Relaxed structures from a DFT study of the aqueous cleavage of the Mo-O bond of MoO2(OH)-OMoO2OH (a cluster model of MoO3) by HF2⁻; 6 further explicit waters

They can include metastable forms and fragments. Learned potentials proposed many of the starting structures.

The reactants' complex (2 F, 15 H, 2 Mo and 13 O atoms, charge -1, singlet), relaxed in B3LYP-D4 in a continuum of water:
32
pbc="F F F"
O 0.467 1.901 -0.945
Mo -1.004 1.133 -1.572
O -2.168 2.361 -1.906
O -0.638 0.265 -3.022
O -1.695 -0.057 -0.294
Mo -2.645 0.007 1.355
O -4.333 0.241 1.083
O -2.026 1.343 2.297
O -2.395 -1.486 2.215
F -0.335 -3.418 -1.02
F 2.782 1.712 -1.588
O 2.861 -0.88 -0.816
O 0.015 -2.672 1.571
O 0.737 1.507 1.799
O 1.742 -0.825 1.56
O 0.937 -1.967 -2.43
O -2.411 3.769 0.739
H 2.994 0.044 -1.125
H 1.803 1.811 -1.332
H 0.209 -2.775 -1.639
H 2.193 -0.841 0.655
H 3.734 -1.302 -0.84
H -0.85 -2.294 1.854
H -0.127 -2.967 0.643
H -0.197 1.466 2.105
H 0.662 1.779 0.857
H 1.009 -1.569 1.561
H 1.3 0.105 1.678
H 0.389 -1.199 -2.712
H 1.666 -1.583 -1.879
H -2.397 3.403 -0.164
H -2.279 2.987 1.311

The products' complex (2 F, 15 H, 2 Mo and 13 O atoms, charge -1, singlet), relaxed in B3LYP-D4 in a continuum of water:
32
pbc="F F F"
O 3.096 -1.465 -0.95
Mo 1.945 -0.196 -1.217
O 0.22 -0.936 -1.409
O 2.309 0.673 -2.681
O 2.002 0.904 0.148
Mo -1.973 -1.626 1.706
O -1.189 -0.171 2.163
O -0.603 -2.386 0.589
O -3.045 -1.312 0.416
F -1.678 -3.266 2.723
F -3.371 -1.511 3.063
O 1.892 -2.743 1.472
O -0.289 2.178 0.914
O -2.208 0.172 -1.914
O -1.358 2.514 -1.365
O 0.6 2.842 -3.026
O 1.676 -0.263 2.663
H 1.898 -1.903 1.994
H -0.58 2.66 -2.014
H 0.291 -2.622 0.981
H 2.394 -2.513 0.666
H 1.1 3.653 -2.845
H -0.728 1.428 1.368
H 0.591 1.807 0.659
H -2.678 -0.216 -1.149
H -1.319 -0.259 -1.873
H -1.769 1.595 -1.596
H -0.945 2.403 -0.418
H -0.122 -1.525 -0.662
H 1.252 2.107 -2.929
H 0.702 -0.228 2.699
H 1.886 0.205 1.824

An intermediate (2 F, 15 H, 2 Mo and 13 O atoms, charge -1, singlet), relaxed in B3LYP-D4 in a continuum of water:
32
pbc="F F F"
O -0.77 -2.787 -1.606
Mo 0.271 -2.081 -0.402
O -0.444 -2.295 1.185
O 1.847 -2.82 -0.444
O 0.44 -0.267 -0.75
Mo 0.827 1.295 -1.785
O 2.535 1.217 -1.776
O -1.49 1.607 -1.541
O 0.399 0.694 -3.322
F 0.721 2.151 0.167
F 0.631 3.167 -2.213
O -2.81 -0.662 1.049
O -1.294 1.471 1.961
O -2.777 -0.766 -1.776
O 2.268 0.823 1.726
O 0.448 -0.374 2.994
O 3.612 -0.647 0.103
H -0.645 1.732 1.275
H -1.987 0.753 -1.644
H -1.786 1.986 -0.7
H -2.095 -1.313 1.203
H 0.184 -1.152 2.449
H -0.247 0.301 2.777
H -1.872 0.792 1.538
H -2.184 -1.54 -1.896
H -3.511 -0.883 -2.398
H 2.809 0.19 1.12
H 1.707 1.397 1.115
H -2.927 -0.677 0.075
H 1.574 0.261 2.277
H 3.456 -0.098 -0.691
H 3.109 -1.473 -0.069

An intermediate (2 F, 15 H, 2 Mo and 13 O atoms, charge -1, singlet), relaxed in B3LYP-D4 in a continuum of water:
32
pbc="F F F"
O -1.254 -2.637 -1.058
Mo -0.052 -1.913 -0.03
O -0.836 -1.161 1.347
O 1.046 -3.141 0.529
O 0.879 -0.613 -0.979
Mo 1.579 0.744 -2.126
O 3.227 0.632 -1.708
O -0.649 1.319 -2.353
O 1.457 -0.072 -3.617
F 2.364 1.11 2.032
F 1.632 2.544 -2.821
O -2.893 0.539 0.492
O 2.34 -2.835 2.938
O -2.641 -0.514 -2.13
O 1.054 -0.491 3.191
O 1.283 2.029 -0.225
O -1.344 2.66 -0.083
H 1.779 0.382 2.558
H -0.966 1.949 -1.663
H -1.319 0.587 -2.34
H -2.227 -0.063 0.894
H 0.355 2.304 -0.031
H 1.907 -3.05 2.077
H 2.047 -3.528 3.549
H -2.266 -1.388 -1.875
H -3.27 -0.68 -2.848
H 1.558 -1.353 3.201
H 0.279 -0.68 2.602
H -2.977 0.202 -0.426
H 1.653 1.648 0.607
H -1.77 3.515 0.075
H -1.977 1.952 0.22

An intermediate (2 F, 15 H, 2 Mo and 13 O atoms, charge -1, singlet), relaxed in B3LYP-D4 in a continuum of water:
32
pbc="F F F"
O 2.205 1.997 -0.023
Mo 1.873 0.319 0.293
O 2.997 -0.293 1.473
O 2.044 -0.596 -1.194
O 0.139 0.181 0.952
Mo -1.504 -0.65 1.489
O -2.483 0.754 1.57
O -0.341 -2.597 1.034
O -1.103 -0.967 3.115
F -1.746 -0.797 -0.633
F -2.939 -1.936 1.368
O -1.731 3.433 1.422
O 1.985 -2.726 2.41
O 0.081 -2.54 -1.669
O -0.241 3.154 -0.829
O 0.899 0.457 -3.425
O -1.17 1.193 -2.104
H -1.198 3.636 2.206
H -0.751 3.291 0.012
H 0.516 -2.657 1.536
H -2.041 2.512 1.559
H 1.411 0.042 -2.685
H 1.803 -2.651 3.359
H 2.427 -1.881 2.168
H 0.863 -1.951 -1.599
H -0.67 -1.919 -1.571
H 0.654 2.863 -0.547
H -0.813 2.003 -1.538
H -0.113 -2.723 0.08
H 0.735 -0.258 -4.06
H -0.38 0.879 -2.684
H -1.407 0.429 -1.487

An intermediate (2 F, 15 H, 2 Mo and 13 O atoms, charge -1, singlet), relaxed in B3LYP-D4 in a continuum of water:
32
pbc="F F F"
O 0.252 -2.474 -0.118
Mo 1.525 -1.588 0.7
O 1.276 -1.684 2.414
O 3.048 -2.286 0.29
O 1.49 0.257 0.185
Mo 1.969 1.177 -1.873
O 3.611 0.879 -1.557
O -0.296 1.314 -1.78
O 1.972 1.891 -3.412
F 1.741 2.752 -0.821
F 1.458 -0.598 -2.37
O 0.714 -3.978 -2.396
O -2.684 0.462 1.062
O -1.704 -0.908 -1.165
O 0.555 1.895 1.912
O -1.456 2.709 0.225
O -0.893 -0.103 3.167
H 1.124 0.929 0.883
H -0.682 1.935 -1.109
H -0.791 0.463 -1.642
H 0.518 -4.896 -2.156
H -2.036 1.965 0.549
H -2.102 0.19 1.805
H -2.41 -0.098 0.302
H -1.052 -1.568 -0.826
H -2.246 -1.371 -1.821
H 0.029 1.301 2.496
H -0.122 2.377 1.384
H 0.556 -3.467 -1.571
H -2.022 3.49 0.134
H -0.194 -0.777 3.011
H -1.149 -0.189 4.097

The products' complex (2 F, 15 H, 2 Mo and 13 O atoms, charge -1, singlet), relaxed in B3LYP-D4 in a continuum of water:
32
pbc="F F F"
O 1.368 0.941 2.136
Mo 0.434 -0.461 2.625
O 1.179 -1.174 4.016
O -1.197 0.01 3.02
O 0.361 -1.704 1.207
Mo 0.635 -0.042 -3.006
O 1.668 -1.39 -2.916
O -0.5 0.807 -1.514
O 0.694 0.565 -4.583
F 1.863 1.218 -2.214
F -1.003 -1.012 -3.147
O 2.527 -2.016 -0.223
O -2.115 -2.358 0.241
O -2.795 0.111 -0.689
O -2.458 1.84 1.447
O 0.007 2.514 0.324
O 3.294 0.595 0.147
H 1.191 -1.872 0.646
H -1.447 0.488 -1.246
H -0.194 1.503 -0.826
H 2.249 -2.003 -1.159
H -0.89 2.483 0.729
H -2.016 -2.979 -0.496
H -1.195 -2.182 0.555
H -2.838 0.705 0.097
H -2.629 -0.798 -0.329
H -2.067 1.215 2.107
H -3.121 2.359 1.925
H 2.912 -1.114 -0.084
H 0.568 2.034 0.979
H 2.85 0.942 -0.649
H 2.664 0.777 0.879

The products' complex (2 F, 15 H, 2 Mo and 13 O atoms, charge -1, singlet), relaxed in B3LYP-D4 in a continuum of water:
32
pbc="F F F"
O 2.89 0.559 -2.164
Mo 2.395 -0.747 -1.125
O 3.715 -1.82 -0.83
O 0.975 -1.707 -1.922
O 1.824 -0.08 0.4
Mo -2.45 1.437 0.469
O -4.029 1.117 1.01
O -0.244 1.627 -0.075
O -2.626 2.805 -0.524
F -2.435 0.102 -0.934
F -1.804 2.262 2.065
O 2.267 -1.029 2.892
O -0.677 -2.482 0.221
O 0.638 2.103 -2.612
O -1.565 -0.309 1.496
O -0.807 -0.202 -3.134
O -0.147 -0.096 3.725
H 2.156 -0.731 1.954
H -1.222 -1.099 0.99
H 0.006 1.897 -0.993
H 2.295 -1.996 2.847
H 0.292 -1.157 -2.433
H -0.123 -2.277 -0.565
H -1.418 -3.004 -0.122
H 0.742 2.965 -3.041
H -0.353 0.671 -3.114
H 1.538 1.709 -2.541
H -1.03 -0.219 2.339
H 0.439 0.969 0.203
H -1.474 -0.131 -2.422
H -0.507 -0.655 4.431
H 0.741 -0.483 3.509

The reactants' complex (2 F, 15 H, 2 Mo and 13 O atoms, charge -1, singlet), relaxed in B3LYP-D4 in a continuum of water:
32
pbc="F F F"
O 0.862 -2.134 -0.644
Mo 0.1 -1.513 0.762
O -1.38 -2.346 0.865
O -0.588 -0.343 2.648
O -0.511 0.169 -0.043
Mo -1.782 0.892 -1.166
O -2.555 -0.38 -2.118
O -1.007 2.029 -2.232
O -2.991 1.713 -0.223
F 2.759 1.322 -0.962
F -1.686 -1.487 -4.081
O -2.932 0.971 2.451
O 1.98 -0.182 1.074
O 1.052 -2.46 2.14
O 1.534 1.282 3.353
O 0.999 -1.407 -3.322
O 1.487 1.171 -2.944
H -3.032 1.244 1.51
H -2.068 -1.016 -3.266
H -1.441 0.161 2.553
H 0.078 0.289 3
H -3.656 0.346 2.608
H 1.939 0.406 1.864
H 2.231 0.391 0.308
H 2.168 1.25 -1.875
H 1.998 -2.251 2.207
H 1.448 2.247 3.301
H 2.045 1.11 4.16
H 0.962 -1.741 -2.4
H 0.081 -1.486 -3.652
H 0.594 1.552 -2.75
H 1.314 0.198 -3.125
